an O vacancy near the interface of orthorhombic Hf0.5Zr0.5O2(100) on amorphous SiO2, 0.7 Å into the orthorhombic Hf0.5Zr0.5O2 from interface 1, at a site bonded to 1 Hf + 1 Zr by TASK (remark: one site in one model; the same calculation in HSE06 missed its lab check) -> U_eff (q = +1) 0.57 eV
one N atom replacing one O atom in amorphous Ga-Zn oxide (Ga:Zn atomic ratio 1:2), parent site O, CN = 4: Ga (1.89 Å), Zn (1.96, 2.01, 2.02 Å) by r²SCAN (remark: a learned potential made the glass; not checked against measurements, and a related check on crystals missed; a single hole may be bound too weakly; one site in one model) -> effective correlation energy U 0.12 eV
one N atom replacing one O atom in amorphous Ga-Zn oxide (Ga:Zn atomic ratio 2:1), on a threefold-coordinated O site with Ga (1.83, 1.94 Å) and Zn (2.09 Å) neighbors in the pristine host by r²SCAN (remark: a learned potential made the glass; not checked against measurements, and a related check on crystals missed; a single hole may be bound too weakly; one site in one model; includes a lasting rearrangement of the glass) -> effective correlation energy U 0.59 eV
one N atom replacing one O atom in amorphous In-Ga oxide (In:Ga atomic ratio 2:1), average over sites by r²SCAN (remark: a learned potential made the glass; not checked against measurements, and a related check on crystals missed; a single hole may be bound too weakly) -> effective correlation energy U 0.18 eV
peroxo species hosting self-trapped holes (charge state +2) in the amorphous phase of In2O3, located within a few Å of an O atom contributing to the VBM, whose bonds to In were originally 2.06, 2.10 and 2.12 Å long by HISS (remark: a learned potential made the glass; not checked against measurements, and a related check on crystals missed; a single hole may be bound too weakly; one site in one model; includes a lasting rearrangement of the glass) -> effective correlation energy U 0.17 eV
H_i near the SiO2/4H-SiC(1-100) interface, 0.9 Å from interface 1 in a-SiO2, bonded to 1 O for q = +1 and to 1 O for q = -1 by r²SCAN (remark: one site in one model; the H stays a proton, with its electrons on the stack's own atoms; the same calculation in HSE06 missed its lab check) -> U_eff (q = 0) 0.19 eV
near-interfacial V_O in an amorphous Al2O3/SiO2 bilayer, both layers amorphous, z = 1.7 Å into a-SiO2 (z = 0 at interface 1), bonding neighbors: 2 Si by HSE06 (remark: one site in one model; not converged with the cell's size; this method missed its lab check) -> U_eff (q = +1) -0.75 eV
O vacancy near the interface of m-HfO2(001) on a-SiO2, interface 1 + 3.4 Å into m-HfO2, 3 hafnium neighbours by HISS (remark: one site in one model; a nearby site is lower; a lower state of another sort isn't counted; the same calculation in HSE06 missed its lab check) -> U_eff (q = 0) 1.47 eV